DFT results

Calculations on TaNbV2O8 (space group P-1) (spins ferromagnetic) with DFT (PBE) yield a magnetic moment per atom of 0.33 Bohr magnetons per atom.

Calculations on RhPtCu<sub>2</sub> (space group #123) (cell parameters taken from RhPtAl<sub>2</sub>) with MS2 yield a magnetic moment per atom of 0.28 Bohr magnetons per atom.

With DFT (LDA), we obtain for Co5Cu (space group P-62m) (+3.6% uniaxial strain along [1-100]) a magnetic moment per atom of 1.29 Bohr magnetons per atom.

With DFT (r2SCAN), we obtain for Sr2FeNbO6 (space group P4/mmm) a magnetic moment per atom of 0.47 Bohr magnetons per atom.